Simulation summary

Crystal; Case; Method; Remark; Result
bare (-111) surface of monoclinic HfO2; "surface O atom (bonded to 2 Hf, and to Si of the adsorbate; 0.2 Å above the adsorbate-free surface's top heavy atom) beside the adsorbed product of the step SiCl4 → SiCl3* + Cl*, coverage 0.76 per nm²"; r2SCAN ΔSCF on r2SCAN+rVV10 geometries; "its lab check passed, but had no case like this; the product may have lower forms"; "O 1s core-level binding energy (CLBE, from the surface's pre-adsorption vacuum level, aligned to one measured peak) 536.94 eV; O 1s binding energy shift relative to the substrate peak 1.46 eV; initial-state part of BE(O 1s) − BE(substrate O 1s) 0.75 eV; final-state term of ΔEB(O 1s) relative to the substrate peak 0.71 eV"
α-cristobalite SiO2(101) surface with 4.9 single silanol groups per nm²; "surface O atom (bonded to Si, and to Si of the adsorbate; 0.3 Å below the adsorbate-free surface's top heavy atom) beside the adsorbed product of the step O-SiH3* + N2H4 → O-SiH2(NHNH2)* + H2 (earlier: SiH3(NiPr2) binds at O-H and loses NiPr2 as HNiPr2), coverage 0.61 per nm²"; HSE06 ΔSCF on r2SCAN+rVV10 geometries; "its lab check passed, but had no case like this; the product may have lower forms"; "O 1s core-level binding energy (CLBE, from the surface's pre-adsorption vacuum level, aligned to one measured peak) 537.78 eV; O 1s binding energy shift relative to the substrate peak -0.17 eV"
hydroxylated anatase TiO2(001), with 4.7 terminal OH per nm²; "surface O atom (bonded to H and Ti, and to Al of the adsorbate; donating an H bond to O; level with the adsorbate-free surface's top heavy atom) beside intact adsorbed AlMe2Cl, coverage 0.78 per nm²"; r2SCAN ΔSCF on r2SCAN+rVV10 geometries; "its lab check passed, but had no case like this; the real surface's full reconstruction is left out; at best metastable, as a reacted form is lower"; "O 1s core-level binding energy (CLBE, from the surface's pre-adsorption vacuum level, aligned to one measured peak) 537.02 eV; O 1s binding energy shift relative to the substrate peak 1.37 eV; initial-state part of BE(O 1s) − BE(substrate O 1s) 0.18 eV; final-state term of ΔEB(O 1s) relative to the substrate peak 1.19 eV"